Computed values

## Hf3ZrO8 [P-42m], -3% uniaxial strain along [001], other dimensions held
PBEsol results
lowest optical phonon at the zone centre (negative if imaginary): 58.40 cm⁻¹
mean electronic relative permittivity: 5.353
long-wavelength refractive index (mean over directions): 2.314
birefringence (extraordinary less ordinary index): -0.115

## trigonal Nb$_{3}$VC$_{2}$ [P3m1]
PBE results
remark: doubtful: the k-mesh, or the interpolation on it, may be too coarse
lowest optical phonon at the zone centre (negative if imaginary): 59.50 cm⁻¹

## HfTaN2 [P-6m2], at 2 GPa
SevenNet-0 (machine-learned potential) results
lowest optical phonon at the zone centre (negative if imaginary): 99.54 cm⁻¹

## orthorhombic Ag$_{3}$Ga$_{3}$Sn$_{2}$ [Pmm2]
PET-OMAD-S (machine-learned potential) results
lowest optical phonon at the zone centre (negative if imaginary): 30.13 cm⁻¹

## Na2TaNbO6 [Amm2]
revPBE results
lowest optical phonon at the zone centre (negative if imaginary): 52.05 cm⁻¹

## orthorhombic LuYIn$_{2}$O$_{6}$ [Imm2]
r2SCAN results
lowest optical phonon at the zone centre (negative if imaginary): -123.9 cm⁻¹
mean electronic relative permittivity: 4.191
long-wavelength refractive index (mean over directions): 2.047

## tetragonal SrPbHf$_{2}$O$_{6}$ [P4/mmm]
PBEsol results
lowest optical phonon at the zone centre (negative if imaginary): -99.04 cm⁻¹

## monoclinic ordered CuIn$_{0.5}$Ga$_{0.5}$O$_{2}$ [C2/m], at 5 GPa
r2SCAN results
lowest optical phonon at the zone centre (negative if imaginary): 99.11 cm⁻¹

## Cd2Bi2O7 [C2/m]
PET-MAD-S 1.6 (machine-learned potential) results
lowest optical phonon at the zone centre (negative if imaginary): -71.67 cm⁻¹

## trigonal WGeSi$_{2}$O$_{8}$ [P3]
MACE-MPA-0 (machine-learned potential) results
lowest optical phonon at the zone centre (negative if imaginary): -57.54 cm⁻¹

## rhombohedral SiC (carborundum) [R-3m], +1.6% uniaxial strain along [11-20], other dimensions held
GFN1-xTB (tight binding) results
lowest optical phonon at the zone centre (negative if imaginary): 202.1 cm⁻¹

## TiO2 [P3121]
PBE results
lowest optical phonon at the zone centre (negative if imaginary): 25.27 cm⁻¹
mean electronic relative permittivity: 3.657
long-wavelength refractive index (mean over directions): 1.912
birefringence (extraordinary less ordinary index): 0.036
expt.: TiO2 (phase not stated): refractive index = 2.71 (polymorph); TiO2 (rutile, P42/mnm): electronic permittivity = 7.37 (weighted mean over directions), size of the birefringence = 0.279 (single crystal, at 650 nm)

## tetragonal ordered In$_{0.5}$Al$_{0.5}$P [P-4m2]
GFN1-xTB (tight binding) results
lowest optical phonon at the zone centre (negative if imaginary): 67.43 cm⁻¹

## SmSI-type hafnium chloronitride
PBE+D3(BJ) results
lowest optical phonon at the zone centre (negative if imaginary): 106.8 cm⁻¹

## rhombohedral ZrRuN$_{2}$ [R-3m], +3.6% shear strain between [0001] and [1-100]
r2SCAN results
lowest optical phonon at the zone centre (negative if imaginary): 81.49 cm⁻¹

## rhombohedral TaNb$_{2}$MoC$_{3}$ [R3m]
MACE-MPA-0 (machine-learned potential) results
lowest optical phonon at the zone centre (negative if imaginary): 80.01 cm⁻¹

## CuPt-ordered In$_{0.5}$Ga$_{0.5}$P, +1.5% biaxial strain in the (0001) plane, other dimensions held
GFN1-xTB (tight binding) results
lowest optical phonon at the zone centre (negative if imaginary): 56.65 cm⁻¹

## tetragonal PbSn$_{4}$Se$_{5}$ [I4/mmm]
SevenNet-l3i5 (machine-learned potential) results
lowest optical phonon at the zone centre (negative if imaginary): -48.23 cm⁻¹

## NbVO5 [Cm], -0.8% biaxial strain in the (001) plane
PBEsol results
lowest optical phonon at the zone centre (negative if imaginary): 103.4 cm⁻¹
mean electronic relative permittivity: 5.693
long-wavelength refractive index (mean over directions): 2.386

## tetragonal TiGa [P4/mmm], on the lattice of MnGa
PBEsol results
lowest optical phonon at the zone centre (negative if imaginary): 276.6 cm⁻¹

## orthorhombic In$_{3}$P$_{2}$As [Imm2]
GFN1-xTB (tight binding) results
lowest optical phonon at the zone centre (negative if imaginary): 39.73 cm⁻¹

## CoPdGe [P4/nmm]
PET-OMat-S (machine-learned potential) results
lowest optical phonon at the zone centre (negative if imaginary): 94.38 cm⁻¹

## InGaAl2S6 [P-3m1]
PBEsol results
lowest optical phonon at the zone centre (negative if imaginary): -90.67 cm⁻¹

## SiGe7 [P-43m], -1.6% biaxial strain in the (111) plane
PBEsol results
lowest optical phonon at the zone centre (negative if imaginary): 65.29 cm⁻¹